DFT results

When monoclinic C6H14O5 (space group #5) is calculated with r2SCAN+rVV10 (remark: doubtful), the hole mass (harmonic mean over directions) is 2.393 m_e.
We ran MACE-MPA-0 (machine-learned potential) on tetragonal GaRu2Sc3 (space group #123) and found that its lowest optical phonon at the zone centre (negative if imaginary) is 92.05 cm⁻¹.
We ran PBEsol+D3(BJ) on triclinic Br14C20N4 (space group #2) (under 3 GPa) and found that its electron effective mass is 1.50 electron masses.
When Nb2Ti3Mo4 (space group P-3m1) is calculated with r²SCAN, the lattice constant a is 4.548 Å, the lattice constant c is 8.215 Å, the density is 8.050 g/cm³ and the mean distance to the nearest neighbour is 2.633 Å.
When orthorhombic AlAuCa (space group #62) is calculated with GGA-PBEsol, the formation energy is -0.72 eV per atom.
When monoclinic C2CaN2S2 (space group #15) is calculated with GGA-PBEsol, the formation energy is -0.43 eV per atom.
When rhombohedral In2Se4Zn (space group #160) (ε_biax = +3% in the (0001) plane, all other strains zero) is calculated with HSE06+D3, the mean distance to the nearest neighbour is 2.591 Å, the shortest distance from Se to its first shell of neighbours is 2.464 Å and the longest distance from Se to its first shell of neighbours is 2.871 Å.
We ran PET-OMat-S (machine-learned potential) on orthorhombic PbTi5 (space group #65) (+1% (001) biaxial strain) and found that its volume is 18.5 Å³ per atom.